Simulation summary

Calculations on RuNiMgGa (No. 216) (in the unit cell of RuNiZnGa) with GGA-PBEsol (remark: without LO-TO splitting) yield a highest zone-center phonon frequency of 363 cm-1.
With GGA-PBEsol, we obtain for Ti3C2P (P63/mmc) a volume of 11.4 Å³/atom.
With GGA-PBEsol, we obtain for ordered Al₀.₅Ga₀.₅N (No. 26) a highest zone-centre vibration of the computed cell of 720.6 cm⁻¹ and an energy of mixing from AlN and GaN in the P63mc structure of 3.789 meV/atom.
Calculations on FeGe2 (I4/mcm) with PET-OMat-S (machine-learned potential) yield a volume of 14.6 Å³/atom.
With r²SCAN, we obtain for NaZnCdAlSe₃S (No. 1) (remark: doubtful) a hole mass (harmonic mean over directions) of 0.474 m_e.
Calculations on ordered Na₀.₅Li₀.₅BeBi (No. 164) with r²SCAN+rVV10 (remark: doubtful: it includes the strain energy of another functional's geometry) yield a formation energy of -0.10 eV/atom.
With HSE, we obtain for Al₂BP₃ (No. 156) a calculated smallest direct gap of 2.107 eV.
Calculations on orthorhombic lanthanum lutetium oxide (-2% [100] uniaxial strain) with PET-OMat-S (machine-learned potential) yield an energy relative to the unstrained cell of 3.519 meV/atom and a uniaxial stress, positive in tension of -3.806 GPa.
With PET-MAD-S 1.6 (machine-learned potential), we obtain for LiBaAs (No. 187) (remark: without LO-TO splitting) a highest zone-center phonon frequency of 345 cm-1.
Calculations on ordered Cs₀.₅Rb₀.₅AuTeSe₂ (No. 5) with HSE yield a calculated band gap of 1.76 eV.
With optB88-vdW, we obtain for TaVGa (No. 74) (-1% equibiaxial strain in (100)) a density of states within about 0.2 eV of the Fermi level of 0.730 states/eV per atom.
Calculations on GdTmIn (No. 194) with PET-OMat-S (machine-learned potential) yield a bulk modulus of 50 GPa.
Calculations on LaAuZn₂Si (No. 44) (in the unit cell of LaAuZn₂Ge) with PBEsol+SOC yield a density of states within about 0.2 eV of the Fermi level of 0.368 states/eV per atom.
Calculations on Mg3ZnCd (Cm) with HSE yield a calculated band gap of 0.00 eV.
Calculations on Ca2AuBi (Fm-3m) (-2.25% biaxial strain in the (001) plane) with SOGGA yield an energy relative to the unstrained cell of 8.976 meV/atom and a mean in-plane stress, positive in tension of -2.412 GPa.
With HISS, we obtain for TiGaSi (No. 63) an elastic Debye temperature of 585.4 K.
With HSE12, we obtain for ScInAlN3 (P3m1) (-0.75% uniaxial strain along [1-100]) a calculated band gap of 3.23 eV.
Calculations on manganese dioxide (No. 58) (external pressure of 4.5 GPa) with PBEsol+DMFT yield a largest lasting moment of a d shell in the paramagnet of 2.894 μB and a largest instantaneous moment of a d shell of 3.101 μB.
With r²SCAN+D3(BJ), we obtain for iodyl fluoride (No. 9) (+3% biaxial strain in (010), no Poisson relaxation) (remark: doubtful: it relaxed to a cell whose proportions differ from the given one's by over 8%) a lowest optical phonon at the zone centre (negative if imaginary) of 79.72 cm⁻¹.
With PBEsol+DMFT, we obtain for YCoAl5 (P4/mmm) (+3% uniaxial strain along [100], other dimensions held) a largest lasting moment of a d shell in the paramagnet of 0.057 μB, a largest instantaneous moment of a d shell of 1.330 μB and a mass enhancement of the quasiparticles of 1.097.
Calculations on LaHfAs (No. 129) with HSEsol yield a bulk modulus of 90 GPa.
With r²SCAN, we obtain for CsBrF₂ (No. 194) (remark: doubtful) a hole mass (harmonic mean over directions) of 3.587 m_e.
Calculations on Cs₂CuAuO₄ (No. 38) with HSE yield a formation energy of -0.83 eV/atom.
Calculations on ordered Cs₂CdSn₀.₅Si₀.₅ (No. 38) with r²SCAN yield a volume of 44.0 Å³/atom.